Relaxed structures from a DFT study of these cases:
- a Si vacancy with added 3 H near the interface of Si4O5N2 on Si(001)
- a Si vacancy near the interface of Si4O5N2 on Si(001)

They can include metastable forms and reference structures, such as a clean host or a free molecule. Learned potentials proposed many of the starting structures, and made any amorphous part.

A periodic cell (H9N22O54Si153, charge +2, net moment 1 μB), relaxed in HSE06:
238
Lattice="11.5491 0 0 0 11.5491 0 -0.5436 -0.5228 28.8671" pbc="T T T"
O 10.912 7.29 0.165
O 0.394 11.348 0.318
O 3.305 11.317 0.337
Si 10.303 11.418 0.511
Si 9.298 3.837 0.588
O 5.163 6.028 0.609
Si 4.944 11.246 0.632
Si 2.199 3.558 0.653
Si 4.579 7.533 0.673
Si 5.193 3.291 0.831
Si 9.47 7.444 1.001
Si 2.278 7.579 1.032
Si 1.847 11.346 1.127
Si 9.566 1.784 1.825
O 5.552 8.07 1.863
Si 5.471 5.237 2.048
Si 1.795 5.517 2.03
Si 9.554 9.576 1.963
Si 5.485 1.457 2.134
Si 1.843 1.825 2.233
Si 9.372 5.516 2.236
Si 5.532 9.661 2.297
Si 1.819 9.418 2.385
Si 7.584 1.714 3.263
Si 11.36 1.854 3.415
Si 7.388 5.601 3.427
Si 11.403 5.552 3.426
Si 7.619 9.649 3.39
Si 3.646 5.556 3.509
Si 11.338 9.448 3.515
Si 3.701 1.72 3.632
Si 3.688 9.564 3.746
Si 7.498 3.641 4.732
Si 7.498 7.608 4.703
Si 7.585 -0.071 4.818
Si 11.357 7.489 4.807
Si 11.366 11.441 4.78
Si 3.702 3.681 4.913
Si 11.38 3.699 4.857
Si 3.698 7.507 4.871
Si 3.645 11.445 5.056
Si 9.409 7.521 6.126
Si 1.748 3.678 6.23
Si 5.646 3.666 6.211
Si 9.416 3.694 6.155
Si 1.736 7.525 6.179
Si 5.641 7.548 6.177
Si 5.664 11.418 6.221
Si 9.48 11.434 6.188
Si 1.668 11.428 6.251
Si 5.652 5.62 7.544
Si 9.421 5.623 7.53
Si 1.712 9.464 7.525
Si 5.621 9.468 7.544
Si 9.449 9.463 7.496
Si 1.725 1.776 7.604
Si 5.63 1.764 7.587
Si 9.458 1.787 7.558
Si 1.748 5.622 7.569
Si 3.682 1.748 8.908
Si 7.545 1.757 8.929
Si 11.365 1.774 8.945
Si 3.701 5.627 8.904
Si 7.537 5.624 8.939
Si 11.356 5.627 8.912
Si 3.652 9.484 8.858
Si 7.546 9.463 8.894
Si 11.36 9.473 8.888
Si 3.692 3.672 10.245
Si 3.666 7.587 10.244
Si -0.175 -0.171 10.287
Si 3.662 -0.177 10.262
Si 7.528 -0.178 10.275
Si -0.173 3.692 10.275
Si 7.534 3.681 10.266
Si -0.17 7.579 10.26
Si 7.538 7.563 10.285
Si 5.582 -0.182 11.616
Si 9.446 -0.17 11.64
Si 9.451 3.648 11.61
Si 1.772 3.655 11.61
Si 5.608 3.673 11.61
Si 1.751 7.554 11.641
Si 5.581 7.641 11.609
Si 9.479 7.593 11.63
Si 1.762 -0.182 11.657
Si 5.545 5.669 12.846
Si 1.773 5.577 12.943
Si 9.518 5.608 12.864
Si 1.747 1.748 13.02
Si 5.598 1.727 12.966
Si 9.422 1.739 13.006
Si 1.805 9.459 13.057
Si 5.628 9.525 13.084
Si 9.435 9.496 13.051
Si 7.533 5.774 14.03
Si -0.149 5.433 14.288
Si 3.688 5.641 14.305
Si -0.207 1.675 14.367
Si 7.487 1.718 14.365
Si 3.701 1.769 14.353
Si -0.157 9.442 14.367
Si 3.721 9.479 14.488
Si 7.557 9.638 14.506
Si 7.322 3.858 15.264
Si -0.216 7.398 15.48
Si 7.477 7.555 15.569
Si 3.695 3.721 15.695
Si -0.211 -0.226 15.8
Si 3.74 -0.088 15.801
Si 11.202 3.545 15.784
Si 3.833 7.486 15.785
Si 7.614 -0.004 16.05
H 2.583 7.297 16.584
Si 9.422 7.046 16.703
Si 9.024 3.855 16.754
Si 5.643 4.429 16.813
Si 1.736 0.079 17.03
H 1.728 1.714 16.974
Si 1.726 3.383 16.95
Si 5.783 6.776 16.957
Si 5.574 -0.017 17.305
N 9.27 5.439 17.424
Si 9.663 -0.024 17.478
H 1.506 7.786 17.579
O 8.298 2.753 17.782
O 1.028 8.3 18.244
O 5.345 10.127 18.177
H 10.912 7.876 18.293
N 5.638 1.356 18.428
O 6.055 3.95 18.356
N 9.898 7.666 18.426
O 9.469 10.226 18.448
O 10.25 1.116 18.536
O 1.973 3.639 18.53
O 6.297 6.963 18.505
Si 6.899 2.587 18.616
Si 9.715 5.96 18.959
Si 1.841 0.003 19.431
O 11.159 5.461 19.439
O 3.339 8.711 19.439
Si 9.348 9.001 19.482
Si 4.398 9.953 19.504
N 3.557 -0.078 19.59
Si 1.743 8.503 19.711
Si 4.548 1.332 19.808
Si 7.119 7.037 19.903
Si 10.847 1.351 20.049
N 1.032 1.517 19.965
N 7.778 8.651 19.999
O 7.415 2.29 20.102
Si 1.937 3.046 20.066
N 8.509 5.953 20.117
N 1.196 10.096 20.177
N 3.489 2.525 20.589
O 1.345 7.149 20.587
O 7.525 -0.326 20.801
Si 0.46 5.738 20.81
O 10.377 9.08 20.762
O 5.369 9.663 20.758
O 10.559 0.038 20.929
O 10.15 2.54 20.893
O 1.359 4.344 20.933
H 6.117 6.798 20.938
Si 6.964 9.729 21.065
Si 7.053 1.172 21.241
N 5.373 1.158 21.343
Si -0.131 10.27 21.259
Si 9.03 5.673 21.754
N 10.77 5.91 22.017
H 2.917 0.511 22.085
Si 3.893 1.605 22.099
O 8.638 4.174 22.202
Si 9.258 2.687 22.276
O 8.01 1.654 22.442
O 8.077 6.731 22.509
O 7.268 9.26 22.582
O 0.467 10.432 22.743
Si 7.201 7.815 23.327
O 5.622 7.423 23.367
O 10.175 2.445 23.567
O 3.968 2.043 23.654
Si 10.971 6.188 23.731
H 1.141 4.631 23.806
O 10.83 7.765 24.087
Si 0.997 10.929 24.232
H 7.077 4.373 24.345
N 0.853 5.457 24.312
O 3.227 8.097 24.345
O 2.509 -0.035 24.368
O 9.617 5.569 24.393
O 0.062 0.599 24.697
Si 4.701 7.509 24.703
Si 3.59 1.048 24.937
N 7.828 7.757 24.91
Si 10.465 1.69 24.974
N 7.109 4.964 25.161
N 0.886 9.505 25.154
Si 8.38 6.096 25.313
O 4.91 0.261 25.43
O 4.606 6.026 25.378
Si 10.914 8.771 25.37
O 9.79 9.923 25.447
O 9.189 0.923 25.598
Si 2.202 8.509 25.555
N 5.377 8.615 25.832
O 10.945 2.824 25.998
Si 1.348 5.551 25.974
Si 7.056 8.835 26.042
N 7.269 10.554 26.033
O 3.042 1.97 26.136
Si 5.739 5.147 26.172
O 1.797 7.081 26.201
Si 8.895 11.021 26.259
O 2.479 4.476 26.391
Si 5.925 -0.085 26.668
O 10.89 7.923 26.734
O 2.967 9.37 26.67
N 5.105 3.68 26.801
N 8.885 6.165 26.926
Si 3.41 3.303 27.023
N 0.009 5.264 27.018
Si 4.459 9.094 27.192
O 6.47 1.298 27.307
Si -0.402 3.632 27.376
O 6.31 6.034 27.415
Si 10.467 6.519 27.433
O 7.467 8.378 27.547
O 9.228 11.024 27.846
Si 6.079 2.753 27.936
Si 7.641 6.795 27.94
N 5.1 10.533 27.893
O 0.726 2.838 28.199
O 4.381 7.89 28.244
O 9.903 3.624 28.37
O 7.443 3.421 28.485
H 1.218 7.291 28.541
N 3.193 2.999 28.733

A periodic cell (H9N22O54Si153, charge +1), relaxed in HSE06:
238
Lattice="11.5491 0 0 0 11.5491 0 -0.5436 -0.5228 28.8671" pbc="T T T"
O 10.91 7.292 0.167
O 0.39 11.349 0.317
O 3.302 11.318 0.338
Si 10.299 11.419 0.51
Si 2.198 3.558 0.649
Si 9.296 3.838 0.589
O 5.156 6.027 0.608
Si 4.941 11.246 0.63
Si 4.575 7.534 0.672
Si 5.192 3.29 0.828
Si 9.467 7.446 1.001
Si 2.274 7.58 1.031
Si 1.843 11.347 1.127
Si 9.564 1.785 1.826
O 5.551 8.07 1.859
Si 5.467 5.237 2.047
Si 1.792 5.516 2.027
Si 9.551 9.576 1.964
Si 5.483 1.457 2.132
Si 1.84 1.826 2.23
Si 9.368 5.518 2.236
Si 5.53 9.661 2.295
Si 1.814 9.418 2.384
Si 7.581 1.714 3.263
Si 11.357 1.854 3.416
Si 7.384 5.602 3.427
Si 11.4 5.552 3.425
Si 7.616 9.648 3.39
Si 3.642 5.555 3.508
Si 11.335 9.449 3.516
Si 3.698 1.72 3.628
Si 3.684 9.562 3.742
Si 7.496 3.642 4.733
Si 7.496 7.607 4.704
Si 7.582 -0.071 4.818
Si 11.355 7.489 4.807
Si 11.363 11.441 4.782
Si 3.699 3.681 4.912
Si 11.378 3.699 4.858
Si 3.695 7.506 4.87
Si 3.64 11.444 5.05
Si 9.407 7.521 6.128
Si 1.747 3.677 6.23
Si 5.643 3.665 6.21
Si 9.414 3.694 6.157
Si 1.734 7.525 6.18
Si 5.637 7.547 6.177
Si 1.667 11.426 6.25
Si 5.658 11.416 6.216
Si 9.476 11.435 6.191
Si 5.648 5.62 7.543
Si 9.418 5.622 7.533
Si 1.711 9.463 7.526
Si 5.616 9.468 7.542
Si 9.446 9.463 7.499
Si 1.726 1.774 7.602
Si 5.625 1.759 7.58
Si 9.455 1.789 7.562
Si 1.747 5.621 7.571
Si 3.681 1.747 8.908
Si 7.534 1.755 8.925
Si 11.368 1.772 8.944
Si 3.7 5.627 8.906
Si 7.532 5.622 8.94
Si 11.355 5.626 8.914
Si 3.651 9.483 8.86
Si 7.539 9.463 8.894
Si 11.36 9.472 8.89
Si 3.69 3.671 10.247
Si 3.664 7.587 10.248
Si -0.167 -0.172 10.289
Si 3.668 -0.177 10.262
Si 7.532 -0.176 10.274
Si -0.172 3.689 10.275
Si 7.515 3.675 10.262
Si -0.171 7.578 10.264
Si 7.529 7.564 10.284
Si 5.589 -0.176 11.617
Si 9.453 -0.178 11.637
Si 9.437 3.628 11.587
Si 1.774 3.658 11.614
Si 5.596 3.687 11.624
Si 1.75 7.554 11.646
Si 5.576 7.642 11.617
Si 9.47 7.589 11.623
Si 1.773 -0.186 11.661
Si 9.479 5.583 12.822
Si 5.508 5.681 12.876
Si 1.753 1.748 13.019
Si 5.599 1.733 12.97
Si 9.426 1.73 13.002
Si 1.752 5.579 12.953
Si 9.449 9.493 13.05
Si 1.82 9.459 13.067
Si 5.64 9.533 13.084
Si 7.519 5.769 14.021
Si -0.212 5.419 14.232
Si -0.199 1.664 14.365
Si 7.493 1.715 14.365
Si 3.704 1.783 14.36
Si 3.646 5.681 14.352
Si -0.149 9.417 14.363
Si 3.747 9.48 14.495
Si 7.57 9.627 14.504
Si 7.342 3.855 15.264
Si -0.168 7.358 15.472
Si 7.575 7.54 15.562
Si 3.703 3.738 15.704
Si -0.199 -0.241 15.793
Si 3.744 -0.079 15.801
Si 11.205 3.546 15.761
Si 3.883 7.524 15.847
Si 7.624 -0.009 16.046
H 1.041 7.176 16.295
Si 9.046 3.866 16.759
Si 5.668 4.445 16.805
Si 9.497 7.078 16.766
H 2.772 7.508 16.822
Si 1.727 3.388 16.945
Si 5.863 6.795 16.928
Si 1.74 0.074 17.039
H 1.722 1.716 16.967
Si 5.581 -0.013 17.304
N 9.307 5.43 17.42
Si 9.677 -0.026 17.476
O 8.308 2.753 17.774
H 0.135 8.01 18.249
O 5.342 10.133 18.173
O 6.066 3.956 18.349
O 1.074 8.273 18.255
N 5.651 1.362 18.426
N 9.837 7.649 18.412
O 9.471 10.238 18.444
O 10.266 1.123 18.528
O 1.964 3.643 18.526
O 6.334 6.972 18.49
Si 6.912 2.595 18.611
Si 9.722 6.01 18.954
Si 1.849 0.008 19.449
O 3.33 8.73 19.449
Si 9.389 8.957 19.426
O 11.153 5.461 19.457
Si 4.399 9.956 19.505
N 3.568 -0.065 19.589
Si 1.731 8.504 19.709
Si 4.556 1.342 19.801
Si 7.155 7.057 19.888
Si 10.852 1.355 20.045
N 1.037 1.527 19.972
N 7.808 8.666 20.006
O 7.422 2.3 20.102
Si 1.935 3.058 20.064
N 8.511 5.938 20.126
N 1.224 10.12 20.216
N 3.492 2.536 20.583
O 1.347 7.159 20.628
O 10.397 9.079 20.741
O 7.531 -0.315 20.812
Si 0.461 5.751 20.808
O 5.385 9.675 20.752
O 10.56 0.047 20.931
O 10.15 2.542 20.892
O 1.367 4.353 20.94
H 6.142 6.828 20.919
Si 6.985 9.731 21.055
Si 7.057 1.181 21.24
N 5.377 1.175 21.342
Si -0.136 10.27 21.251
Si 9.032 5.665 21.745
N 10.771 5.904 22.028
H 2.919 0.521 22.081
Si 3.894 1.615 22.088
O 8.647 4.172 22.228
Si 9.263 2.686 22.274
O 8.009 1.661 22.447
O 8.088 6.713 22.536
O 7.268 9.259 22.584
O 0.431 10.436 22.757
Si 7.207 7.813 23.318
O 5.625 7.418 23.371
O 10.184 2.428 23.564
O 3.964 2.046 23.651
Si 10.97 6.185 23.729
H 1.227 4.709 23.763
O 10.819 7.763 24.092
Si 0.988 10.927 24.228
H 7.078 4.385 24.341
N 0.857 5.467 24.319
O 3.225 8.091 24.349
O 2.502 -0.037 24.364
O 9.634 5.562 24.427
O 0.067 0.596 24.73
Si 4.703 7.508 24.7
Si 3.584 1.048 24.926
N 7.825 7.758 24.912
Si 10.463 1.687 24.975
N 7.114 4.963 25.167
N 0.885 9.502 25.157
Si 8.384 6.1 25.312
O 4.903 0.261 25.428
O 4.607 6.026 25.381
Si 10.912 8.77 25.369
O 9.789 9.922 25.454
O 9.184 0.923 25.601
Si 2.2 8.507 25.558
N 5.375 8.615 25.832
O 10.928 2.826 26.002
Si 1.349 5.555 25.976
Si 7.054 8.834 26.038
N 7.265 10.554 26.033
O 3.042 1.97 26.132
Si 5.742 5.148 26.172
O 1.804 7.083 26.218
Si 8.891 11.021 26.258
O 2.479 4.479 26.396
Si 5.92 -0.085 26.663
O 10.889 7.926 26.738
O 2.965 9.374 26.669
N 5.105 3.68 26.801
N 8.88 6.17 26.931
Si 3.409 3.302 27.018
N 0.007 5.267 27.019
Si 4.457 9.095 27.189
O 6.465 1.296 27.305
Si -0.406 3.636 27.374
O 6.307 6.031 27.421
Si 10.464 6.522 27.432
O 7.459 8.381 27.548
O 9.22 11.026 27.848
Si 6.079 2.753 27.933
Si 7.637 6.799 27.941
N 5.098 10.534 27.892
O 0.725 2.84 28.194
O 4.377 7.892 28.244
O 9.908 3.632 28.38
O 7.445 3.416 28.48
H 1.215 7.292 28.541
N 3.192 2.996 28.73

A periodic cell (H9N22O54Si153, net moment 1 μB), relaxed in HSE06:
238
Lattice="11.5491 0 0 0 11.5491 0 -0.5436 -0.5228 28.8671" pbc="T T T"
O 10.907 7.283 0.158
O 3.299 11.318 0.339
O 0.389 11.35 0.321
Si 10.297 11.415 0.515
Si 9.294 3.834 0.586
O 5.152 6.028 0.612
Si 4.939 11.245 0.631
Si 2.195 3.561 0.653
Si 4.572 7.535 0.675
Si 5.186 3.291 0.83
Si 9.466 7.444 0.996
Si 2.272 7.584 1.035
Si 1.842 11.35 1.131
Si 9.563 1.785 1.828
O 5.549 8.072 1.861
Si 1.792 5.521 2.033
Si 9.552 9.573 1.967
Si 5.481 1.458 2.133
Si 5.465 5.237 2.051
Si 1.841 1.829 2.234
Si 9.369 5.517 2.233
Si 5.529 9.663 2.3
Si 1.816 9.423 2.39
Si 7.58 1.719 3.266
Si 11.358 1.859 3.418
Si 7.386 5.605 3.427
Si 11.399 5.558 3.428
Si 7.616 9.651 3.394
Si 3.643 5.561 3.514
Si 11.335 9.453 3.522
Si 3.699 1.725 3.634
Si 3.686 9.568 3.75
Si 7.496 3.647 4.737
Si 7.497 7.611 4.709
Si 7.583 -0.066 4.821
Si 11.355 7.495 4.814
Si 11.365 11.448 4.786
Si 3.7 3.686 4.918
Si 11.379 3.705 4.861
Si 3.696 7.513 4.878
Si 3.643 11.451 5.058
Si 9.407 7.531 6.136
Si 9.479 -0.104 6.193
Si 1.747 3.686 6.236
Si 5.644 3.675 6.216
Si 9.416 3.703 6.16
Si 1.734 7.533 6.188
Si 5.639 7.556 6.186
Si 5.661 11.428 6.225
Si 1.668 -0.112 6.256
Si 9.421 5.63 7.539
Si 1.712 9.475 7.533
Si 9.448 9.477 7.504
Si 1.726 1.785 7.611
Si 5.628 1.773 7.592
Si 9.459 1.799 7.566
Si 1.748 5.629 7.578
Si 5.651 5.628 7.553
Si 5.62 9.48 7.551
Si 3.682 1.76 8.918
Si 7.543 1.774 8.934
Si 3.701 5.636 8.915
Si 7.538 5.632 8.947
Si 11.357 5.635 8.923
Si 3.652 9.497 8.867
Si 7.544 9.484 8.902
Si 11.36 9.487 8.898
Si 11.367 1.785 8.954
Si -0.171 -0.157 10.3
Si 3.663 -0.164 10.274
Si 7.53 -0.152 10.287
Si -0.171 3.701 10.29
Si 3.69 3.683 10.261
Si 7.529 3.691 10.279
Si -0.167 7.591 10.268
Si 3.667 7.599 10.252
Si 7.543 7.58 10.281
Si 5.584 -0.146 11.63
Si 1.773 3.666 11.632
Si 5.604 3.696 11.63
Si 9.448 3.654 11.62
Si 9.477 7.605 11.632
Si 5.592 7.663 11.604
Si 1.766 -0.167 11.674
Si 9.449 -0.151 11.652
Si 1.753 7.566 11.651
Si 9.521 5.619 12.861
Si 5.544 5.704 12.854
Si 1.744 1.758 13.046
Si 5.571 1.758 13.001
Si 9.437 1.752 13.03
Si 1.771 5.594 12.961
Si 1.819 9.471 13.069
Si 5.648 9.548 13.075
Si 9.451 9.508 13.052
Si 7.537 5.782 14.03
Si -0.166 5.429 14.289
Si 3.694 5.687 14.318
Si -0.199 1.675 14.409
Si 7.484 1.727 14.368
Si 3.678 1.81 14.411
Si -0.151 9.433 14.372
Si 3.758 9.502 14.478
Si 7.57 9.633 14.506
Si 7.33 3.865 15.269
Si -0.184 7.396 15.483
Si 7.54 7.55 15.577
Si 3.631 3.79 15.719
Si -0.188 -0.249 15.805
Si 3.719 -0.087 15.806
Si -0.29 3.548 15.813
Si 3.828 7.538 15.803
Si 7.617 -0.005 16.049
H 2.607 7.525 16.643
Si 9.056 3.857 16.738
Si 5.627 4.446 16.784
Si 9.483 7.08 16.763
Si 5.802 6.797 16.928
Si 1.732 0.142 17.044
H 1.705 1.641 17.015
Si 1.69 4.126 17.035
H 1.551 5.6 17.186
Si 5.562 -0.023 17.292
N 9.289 5.43 17.404
Si 9.675 -0.044 17.473
O 8.294 2.755 17.765
H 0.12 7.953 18.22
O 1.069 8.177 18.212
O 5.335 10.119 18.164
O 6.041 3.947 18.328
N 5.638 1.346 18.425
N 9.826 7.631 18.418
O 9.46 10.217 18.441
O 10.242 1.099 18.542
O 2.014 3.551 18.535
O 6.296 6.964 18.49
Si 6.893 2.592 18.595
Si 9.701 5.99 18.941
Si 1.829 -0.035 19.405
O 3.318 8.697 19.418
Si 9.378 8.939 19.425
O 11.118 5.415 19.456
Si 4.381 9.931 19.486
N 3.553 -0.096 19.596
Si 1.715 8.457 19.665
Si 4.537 1.314 19.797
Si 7.133 7.043 19.874
Si 10.85 1.32 20.05
N 1.026 1.477 19.998
N 7.794 8.646 19.998
O 7.402 2.295 20.092
Si 1.924 3.01 20.051
N 8.488 5.92 20.117
N 1.201 10.064 20.181
N 3.478 2.5 20.601
O 1.333 7.117 20.604
O 10.375 9.049 20.75
O 5.368 9.643 20.738
O 7.519 -0.333 20.797
Si 0.448 5.709 20.791
O 10.549 0.011 20.938
O 10.141 2.51 20.897
O 1.341 4.311 20.939
H 6.134 6.813 20.92
Si 6.966 9.715 21.037
Si 7.044 1.165 21.22
Si -0.136 10.234 21.232
N 5.369 1.144 21.34
Si 9.018 5.645 21.729
N 10.756 5.883 22.019
H 2.929 0.472 22.101
Si 3.886 1.581 22.084
O 8.635 4.154 22.223
Si 9.248 2.664 22.264
O 7.995 1.64 22.435
O 8.082 6.689 22.543
O 7.252 9.244 22.572
O 0.447 10.402 22.74
Si 7.199 7.8 23.305
O 5.617 7.402 23.372
O 3.954 2.026 23.65
O 10.156 2.421 23.569
H 1.265 4.749 23.728
Si 10.958 6.171 23.713
O 10.803 7.752 24.081
Si 0.983 10.906 24.209
H 7.067 4.383 24.335
N 0.848 5.461 24.312
O 2.494 -0.055 24.38
O 9.634 5.55 24.435
O 3.218 8.081 24.352
O 0.052 0.573 24.702
Si 4.696 7.5 24.699
Si 3.577 1.035 24.923
N 7.816 7.751 24.905
Si 10.459 1.672 24.965
N 7.106 4.955 25.165
N 0.876 9.486 25.152
Si 8.377 6.094 25.305
O 4.897 0.25 25.431
O 4.6 6.02 25.386
Si 10.903 8.755 25.357
O 9.78 9.908 25.456
O 9.185 0.913 25.612
Si 2.191 8.495 25.558
N 5.368 8.61 25.829
O 10.945 2.799 25.999
Si 1.341 5.544 25.966
Si 7.048 8.827 26.031
N 7.26 10.548 26.035
O 3.04 1.958 26.136
Si 5.737 5.142 26.172
O 1.802 7.069 26.222
Si 8.888 11.009 26.261
O 2.471 4.467 26.389
Si 5.915 -0.091 26.662
O 10.885 7.911 26.727
O 2.956 9.362 26.672
N 5.099 3.674 26.8
N 8.871 6.162 26.927
Si 3.403 3.293 27.015
N -0.001 5.254 27.009
Si 4.451 9.09 27.187
O 6.459 1.29 27.308
Si -0.409 3.622 27.365
O 6.302 6.023 27.422
Si 10.456 6.509 27.423
O 7.452 8.374 27.542
Si 6.071 2.748 27.934
Si 7.632 6.793 27.937
N 5.092 10.528 27.892
O 9.216 11.011 27.852
O 0.717 2.838 28.204
O 4.376 7.888 28.245
O 9.895 3.616 28.361
O 7.436 3.412 28.486
H 1.211 7.295 28.545
N 3.187 2.997 28.729

A periodic cell (H9N22O54Si153, charge -1), relaxed in HSE06:
238
Lattice="11.5491 0 0 0 11.5491 0 -0.5436 -0.5228 28.8671" pbc="T T T"
O 10.906 7.282 0.151
O 0.384 11.348 0.316
O 3.294 11.315 0.335
Si 10.292 11.414 0.513
Si 2.193 3.561 0.649
Si 9.294 3.831 0.579
O 5.148 6.027 0.607
Si 4.935 11.243 0.629
Si 4.568 7.534 0.672
Si 5.183 3.291 0.824
Si 9.466 7.441 0.991
Si 2.268 7.581 1.032
Si 1.837 11.348 1.129
Si 9.559 1.783 1.825
O 5.547 8.072 1.854
Si 5.461 5.236 2.049
Si 1.788 5.518 2.03
Si 9.548 9.57 1.965
Si 5.475 1.458 2.128
Si 1.835 1.828 2.229
Si 9.367 5.514 2.228
Si 5.524 9.662 2.299
Si 1.809 9.42 2.387
Si 7.574 1.716 3.264
Si 11.353 1.856 3.416
Si 7.383 5.601 3.424
Si 11.395 5.554 3.427
Si 7.611 9.648 3.394
Si 3.638 5.558 3.511
Si 11.33 9.449 3.521
Si 3.692 1.722 3.63
Si 3.679 9.563 3.746
Si 7.491 3.644 4.737
Si 7.491 7.606 4.709
Si 7.577 -0.069 4.821
Si 11.348 7.491 4.814
Si 11.357 11.445 4.786
Si 3.692 3.683 4.915
Si 11.373 3.701 4.86
Si 3.688 7.509 4.877
Si 3.633 11.447 5.053
Si 9.401 7.526 6.138
Si 9.472 -0.107 6.195
Si 1.741 3.681 6.237
Si 5.635 3.67 6.213
Si 9.411 3.698 6.162
Si 1.727 7.528 6.189
Si 5.631 7.55 6.184
Si 5.65 11.422 6.221
Si 1.66 11.432 6.256
Si 9.413 5.624 7.543
Si 1.703 9.47 7.535
Si 5.607 9.475 7.548
Si 9.44 9.473 7.507
Si 1.72 1.78 7.611
Si 5.615 1.766 7.586
Si 9.454 1.795 7.571
Si 1.739 5.624 7.581
Si 5.639 5.622 7.553
Si 3.674 1.754 8.921
Si 7.527 1.767 8.926
Si 3.691 5.631 8.921
Si 7.525 5.625 8.947
Si 11.349 5.629 8.929
Si 3.642 9.489 8.871
Si 7.53 9.479 8.9
Si 11.353 9.481 8.902
Si 11.366 1.78 8.961
Si -0.169 -0.165 10.307
Si 3.66 -0.17 10.277
Si 7.516 -0.155 10.282
Si -0.171 3.696 10.3
Si 3.68 3.676 10.266
Si 7.505 3.679 10.274
Si -0.175 7.585 10.275
Si 3.653 7.593 10.26
Si 7.519 7.574 10.278
Si 5.578 -0.16 11.638
Si 9.438 -0.154 11.64
Si 9.427 3.635 11.601
Si 5.588 3.699 11.642
Si 9.454 7.599 11.619
Si 5.575 7.655 11.616
Si 1.77 -0.184 11.688
Si 1.773 3.67 11.652
Si 1.741 7.558 11.666
Si 9.466 5.599 12.827
Si 5.484 5.703 12.88
Si 9.427 1.742 13.028
Si 5.561 1.75 12.999
Si 1.765 5.596 12.994
Si 9.422 9.511 13.033
Si 1.748 1.748 13.051
Si 1.829 9.457 13.095
Si 5.612 9.538 13.091
Si 7.5 5.779 14.017
Si -0.232 5.422 14.236
Si -0.185 9.427 14.335
Si -0.203 1.667 14.404
Si 7.474 1.722 14.369
Si 3.681 1.798 14.426
Si 3.669 5.76 14.397
Si 3.759 9.4 14.542
Si 7.552 9.62 14.498
Si 7.317 3.864 15.262
Si -0.157 7.386 15.453
Si 7.573 7.538 15.571
Si 3.633 3.797 15.711
Si -0.192 -0.265 15.792
Si 3.725 -0.127 15.794
Si -0.298 3.552 15.788
Si 7.61 -0.016 16.047
H 1.209 7.309 16.029
Si 3.687 7.517 16.01
Si 9.054 3.857 16.721
Si 5.625 4.474 16.778
Si 9.518 7.084 16.76
Si 5.79 6.835 16.884
Si 1.737 0.131 17.025
H 1.702 1.63 16.985
Si 1.691 4.116 17.02
H 1.557 5.58 17.214
Si 5.555 -0.032 17.302
N 9.298 5.422 17.386
Si 9.676 -0.046 17.464
H 1.943 7.92 17.531
O 8.29 2.755 17.753
O 1.257 8.235 18.163
O 5.347 10.13 18.214
O 6.04 3.959 18.323
N 5.633 1.354 18.423
N 9.753 7.623 18.409
O 9.467 10.226 18.443
O 10.241 1.1 18.536
O 2.001 3.524 18.521
O 6.304 6.985 18.461
Si 6.889 2.604 18.582
Si 9.68 5.996 18.925
Si 1.828 -0.037 19.386
Si 9.385 8.934 19.408
O 11.092 5.408 19.451
Si 4.41 9.952 19.549
N 3.549 -0.087 19.613
O 3.39 8.692 19.595
Si 1.768 8.463 19.667
Si 4.533 1.328 19.789
Si 7.129 7.068 19.844
Si 10.848 1.315 20.043
N 1.023 1.472 19.998
Si 1.913 3.009 20.041
N 7.799 8.668 20.009
O 7.401 2.312 20.084
N 8.469 5.924 20.111
N 1.189 10.056 20.15
N 3.47 2.51 20.601
O 1.319 7.123 20.577
O 10.369 9.044 20.75
O 7.556 -0.304 20.819
Si 0.437 5.718 20.764
O 5.406 9.715 20.804
O 10.553 0.009 20.939
O 10.138 2.504 20.895
O 1.333 4.319 20.923
H 6.134 6.845 20.899
Si 7.007 9.742 21.057
Si 7.046 1.188 21.215
Si -0.137 10.224 21.211
N 5.371 1.164 21.335
Si 9.014 5.655 21.709
N 10.754 5.892 22.008
H 2.933 0.477 22.105
Si 3.885 1.589 22.075
O 8.646 4.167 22.225
Si 9.248 2.674 22.257
O 7.98 1.672 22.442
O 8.089 6.686 22.556
O 7.298 9.262 22.594
O 0.459 10.392 22.723
Si 7.215 7.811 23.302
O 5.628 7.425 23.367
O 3.953 2.03 23.648
O 10.156 2.422 23.564
H 1.312 4.811 23.692
Si 10.955 6.174 23.697
O 10.795 7.756 24.071
Si 0.983 10.9 24.189
H 7.07 4.389 24.323
N 0.846 5.466 24.304
O 3.221 8.081 24.348
O 2.492 -0.056 24.377
O 9.647 5.551 24.447
O 0.048 0.563 24.688
Si 4.704 7.507 24.69
Si 3.575 1.036 24.913
N 7.818 7.75 24.91
Si 10.46 1.667 24.953
N 0.876 9.483 25.143
N 7.112 4.952 25.161
Si 8.381 6.094 25.299
Si 10.902 8.753 25.347
O 4.894 0.249 25.427
O 4.608 6.022 25.372
O 9.78 9.907 25.457
O 9.186 0.911 25.608
Si 2.191 8.494 25.552
N 5.368 8.611 25.829
O 10.95 2.789 25.994
Si 1.338 5.544 25.955
Si 7.048 8.826 26.031
N 7.259 10.547 26.035
O 3.041 1.957 26.131
Si 5.74 5.142 26.162
O 1.806 7.067 26.22
Si 8.888 11.01 26.257
O 2.471 4.468 26.38
Si 5.912 -0.093 26.658
O 10.885 7.907 26.718
O 2.954 9.362 26.666
N 5.098 3.676 26.794
N 8.868 6.16 26.925
Si 3.402 3.294 27.007
N -0.003 5.251 27
Si 4.447 9.089 27.184
O 6.455 1.29 27.304
Si -0.41 3.618 27.356
O 6.3 6.022 27.416
Si 10.454 6.507 27.416
O 7.449 8.373 27.544
O 9.213 11.013 27.85
Si 6.068 2.749 27.929
Si 7.63 6.791 27.934
N 5.088 10.527 27.89
O 0.715 2.838 28.198
O 4.37 7.887 28.24
O 9.892 3.612 28.349
O 7.434 3.411 28.48
H 1.21 7.29 28.54
N 3.184 2.998 28.722
